Simulation summary

Compound & Space group & System & Functional & Remark & Result \\
\hline
Al$_{10}$AsP$_{7}$Sb$_{2}$ & Pm & - & r2SCAN-L & - & density of states within about 0.4 eV of the Fermi level 0.252 states/eV per atom \\
Ti-W-In compound Ti$_{4}$WIn$_{3}$ & P4/mmm & - & DFT-PBEsol & - & density of states within about 0.4 eV of the Fermi level 0.771 states/eV per atom \\
Nb$_{2}$Cr$_{2}$C$_{3}$Si & P3m1 & Sn$_{\mathrm{Si}}$ (12-fold site), 25% Sn & mBEEF & - & density of states within about 0.4 eV of the Fermi level 0.410 states/eV per atom; spin polarisation near the Fermi level 20.12 %; net spin moment of the cell 17.63 μB; largest spin moment on one atom 2.454 μB \\
Ta2NbMoS8 & Pmm2 & neutral S vacancy (next to 1 Nb and 2 Ta), 24-atom cell & r2SCAN+rVV10 & - & density of states within about 0.4 eV of the Fermi level 0.386 states/eV per atom \\
Co-Pt-Ni compound CoPt$_{9}$Ni$_{2}$ & P4/mmm & - & DFT-r2SCAN & - & density of states within about 0.4 eV of the Fermi level 1.072 states/eV per atom; spin polarisation near the Fermi level -35.14 %; largest spin moment on one atom 2.298 μB \\
hafnium titanium germanide HfTiGe & P4/nmm & Zr$_{\mathrm{Hf}}$, 1 in 8 & r2SCAN+SOC & - & density of states within about 0.4 eV of the Fermi level 0.729 states/eV per atom \\
Pt-Cu-Al compound Pt$_{2}$CuAl & P4/mmm & Ni$_{\mathrm{Cu}}$, 1 in 8 & r2SCAN+rVV10 & - & density of states within about 0.4 eV of the Fermi level 0.288 states/eV per atom \\
MoTiSiGe & Pmm2 & Al$_{\mathrm{Ge}}$, 1 in 8 & DFT-HSE06 & - & density of states within about 0.4 eV of the Fermi level 0.422 states/eV per atom \\
Cu3AsS4 & Pmn21 & Sb substituting for Cu (site 1 of 2), 1 in 12 & DFT-PBEsol & - & density of states within about 0.4 eV of the Fermi level 0.244 states/eV per atom \\
titanium silicide Ti$_{2}$Si & I4/mcm & Ge$_{\mathrm{Si}}$, 1 in 8 & DFT (LDA) & - & density of states within about 0.4 eV of the Fermi level 0.701 states/eV per atom \\
lanthanum manganese platinum arsenide La$_{2}$MnPt$_{3}$As$_{4}$ & P-4m2 & v$_{\mathrm{La}}^{×}$, 30-atom cell & DFT-r2SCAN & not the ground state & density of states within about 0.4 eV of the Fermi level 0.307 states/eV per atom; spin polarisation near the Fermi level -2.26 %; net spin moment of the cell 12.51 μB; largest spin moment on one atom 3.958 μB \\
lanthanum tin phosphide La$_{8}$Sn$_{5}$P & I-4 & Pb$_{\mathrm{Sn}}$ (site 1 of 2), 1 in 10 & WC & - & density of states within about 0.4 eV of the Fermi level 0.758 states/eV per atom \\
Nb4Pd5 & I4/mmm & neutral Pd vacancy (next to 4 Nb and 8 Pd), 27-atom cell & DFT-HSE06 & - & density of states within about 0.4 eV of the Fermi level 0.585 states/eV per atom \\
V-Mo compound VMo$_{2}$ & I4/mmm & - & BEEF-vdW & - & density of states within about 0.4 eV of the Fermi level 0.605 states/eV per atom \\
Nb-Co-Au compound NbCo$_{4}$Au & F-43m & H$_{\mathrm{i}}^{×}$, 24-atom cell & r2SCAN+rVV10 & - & density of states within about 0.4 eV of the Fermi level 0.887 states/eV per atom; spin polarisation near the Fermi level -47.41 %; net spin moment of the cell 23.42 μB; largest spin moment on one atom 1.836 μB \\
TaRuRhGa & I-4m2 & - & DFT-PBEsol & - & density of states within about 0.4 eV of the Fermi level 0.326 states/eV per atom \\